DFT results

GaCrTaO$_{6}$ (P4$_{2}$nm, #102) | r2SCAN | V/N: 10.4 A^3/atom
alpha-stannous fluoride (110) surface (C2/c, #15), top layer Sn, then F and SnF$_{3}$, from the bulk band edges | HSE06 | EA: 1.98 eV
As$_{2}$SeS$_{2}$ (P2$_{1}$/c, #14), F$_{S}$ center, site 4e at 0.37 0.63 0.38, in the growth that favours it most | r²SCAN+rVV10 with HSE06 band edges (remark: further charges may be stable) | E$_{form}$ at the VBM (q = +1): -0.09 eV | E$_{form}$ at the VBM (q = 0): 1.11 eV | E$_{form}$ at the VBM (q = -1): 2.29 eV
AgPtGaO4 (Imma), (101) surface, ending in half a plane of Ga over Ag, from the bulk band edges | r2SCAN | EA: 4.46 eV
Cd$_{2}$Zn$_{2}$Te$_{3}$Se (30$\bar{1}$) surface (C2, #5), top layer ZnTe, then Cd$_{2}$TeSe, from the bulk band edges | HSE06 | IP: 5.76 eV
TiS$_{2}$ (titanium disulfide) (R$\bar{3}$m, #166) | r²SCAN+rVV10 | monolayer electron affinity: 5.79 eV | layer thickness between outermost atomic planes: 2.81 angstrom | layer strain upon isolation from the bulk: 0.0 % | centre-to-centre layer separation in the crystal: 6.30 angstrom | minimum interlayer atom–atom distance: 3.49 angstrom
BaSr$_{2}$TiO$_{5}$ (100) surface (Immm, #71), top layer BaSr$_{2}$TiO$_{5}$, then BaSr$_{2}$TiO$_{5}$, from the bulk band edges | HSE06 | IP: 4.62 eV
MgHfZrPd (101) surface (P4mm, #99), top layer Hf, then Zr | r2SCAN | E$_{vac}$ − E$_{F}$: 3.63 eV